[PBEsol (partly with r²SCAN force constants) + T-matrix and Boltzmann transport] GaP, germanium-on-gallium substitution (GeGa), q = +1, n_def = 1 × 10²⁰ cm⁻³, no scattering by free carriers (remark: the same calculation in r2SCAN missed its lab check on dopants that give free carriers; the defect's scattering is probably a little low): κL reduction at 300 K = 8.7 %, increase in thermal resistivity at 300 K = 0.99 m K/kW
[HSE] B-Ta2O5, titanium interstitial (Ti(i)) (remark: a lower state may be missing; this method missed its lab check on levels): ZPL position for hole capture by a center of charge +3 = 3.38 eV, reorganisation energy λ for hole capture by a centre of charge +3 = 1.24 eV, average phonon energy for hole capture in charge state +3 = 73 meV, lower-bound estimate of the Huang–Rhys parameter S for hole trapping in charge state +3 = 16.8, classical hole capture barrier (q = +3) = 0.93 eV, luminescence peak if a centre of charge +3 captures a hole radiatively = 2.14 eV
[RPBE//rev-vdW-DF2] AlHCl2 adsorbed on Cu(111) (remark: the same calculation in rev-vdW-DF2 missed its lab check): chemisorption or physisorption energy (negative if bound) = -0.62 eV, formation energy w.r.t. Al(s) + HCl(g) + H2(g) = -2.25 eV
[rev-vdW-DF2//r²SCAN+rVV10] amorphous SiO2 slab with 4.1 Si-bound CH3 groups per nm² of surface, etch step (*O)3Si(CH3) + HF(g) + HF(g) → (*O)2SiF(CH3) + *OH + HF(g) (HF breaking the Si-O back bond, with a second HF as the proton's relay), initial d(Si-O) = 1.61, 1.64, 1.66 Å and d(Si-C) = 1.84 Å at the reacting Si, 1.66 Å bond broken, cell area 1.45 nm² (remark: not checked against measurements; one patch of a glass that a learned potential made; one site of one small amorphous model): combined adsorption energy E_ads of both molecules in the pre-reaction complex (negative if favourable) = -0.91 eV, ΔE on going from isolated reactants to isolated products at the preferred site among those tested = -1.82 eV
[HSE06 ΔSCF on r²SCAN geometries] AlN, hydrogen interstitial paired with a titanium-on-aluminum substitution (H(i)–Ti(Al)), charge 0, atom: Ti with 1 H at 1.72 Å and 4 N at 1.94 to 2.05 Å, part of the defect (remark: such values missed their lab check, which had only other elements): Ti 2p XPS chemical shift vs. Ti on the Al site (q = +1) = -0.89 eV
[r²SCAN+rVV10] amorphous HfO2 with 6.7 OH per nm², reaction O-H* + ZrCp(NMe2)3 → O-Zr(C5H5)(NMe2)2* + HNMe2 (first ligand exchange), 1.19 nm² cell (remark: one patch of a glass that a learned potential made; other bonds change too): ΔE_ZPE of the overall reaction, from separated reactants to separated products = 0.03 eV
[GGA-PBEsol] zincblende SiGe, nickel diffusing interstitially, an ordered alloy, path: the lowest for long-range travel, charge 0 (remark: not checked against measurements): lowest eigenvalue of the saddle-point elastic dipole tensor relative to the orientation-averaged ground state (positive for lattice expansion) = -3.2 eV, ΔP2 (ΔP1 ≤ ΔP2 ≤ ΔP3), principal values of the saddle-point elastic dipole minus the orientation-averaged ground-state dipole, positive = expansive = -3.2 eV, max. principal value of the migration dipole tensor, transition state minus orientational average of the ground state (> 0 for expansion) = 1.3 eV
[r²SCAN+rVV10] one Ne atom on free-standing monolayer h-BN with a divacancy, in its physisorption well: distance along the surface normal from the sheet mid-plane = 3.03 Å, lateral offset from the center of the defect = 3.59 Å, QTAIM charge of Ne = -0.01 e, minimum Ne(guest)–B(sheet) distance = 3.04 Å, minimum Ne(guest)–N(sheet) distance = 3.28 Å, maximum displacement d_max of any atom in the sheet = 0.02 Å